## TiCoGa5 [P4/mmm, tetragonal]
DFT (PBE) results
ΔH_f: -0.33 eV/atom

## VTiGe2 [Immm, orthorhombic]
revPBE results
remark: doubtful: it includes the strain energy of another functional's geometry
ΔH_f: -0.27 eV/atom

## HfNbO4 [Cmmm]
DFT (PBEsol) results
ΔH_f: -2.99 eV/atom

## Ta3HfC2 [P63/mmc]
revTPSS results
remark: doubtful: it includes the strain energy of another functional's geometry
ΔH_f: -0.54 eV/atom

## MgCoO2 [P3m1]
DFT (PBE) results
remark: not the ground state
ΔH_f: -1.65 eV/atom

## Pt2GeSi [P21/m]
DFT (PBE) results
ΔH_f: -0.56 eV/atom

## FeCo2Ni3 [P4mm, tetragonal]
MACE-MPA-0 (machine-learned potential) results
ΔH_f: 0.00 eV/atom

## Sn2Si2CGe3 [Amm2, orthorhombic]
rSCAN results
remark: doubtful: it includes the strain energy of another functional's geometry
ΔH_f: 0.35 eV/atom

## TiWO5 [Pmc2_1, orthorhombic]
r2SCAN meta-GGA results
remark: doubtful: it includes the strain energy of another functional's geometry
ΔH_f: -2.57 eV/atom

## In2Cd3SnO8 [Cm]
DFT-LDA results
remark: doubtful: it includes the strain energy of another functional's geometry
ΔH_f: -1.55 eV/atom

## ZrN [P6_3/mmc, hexagonal]
DFT (PBEsol) results
ΔH_f: -1.92 eV/atom
experiment: ZrN (Fm-3m): formation enthalpy = -87 kcal/mol (298 K)

## InAsO4 [P3_121, trigonal]
r2SCAN meta-GGA results
remark: doubtful: it includes the strain energy of another functional's geometry
ΔH_f: -1.52 eV/atom
experiment: InAsO4 (phase not stated): formation enthalpy = -233.8 kcal/mol (298 K)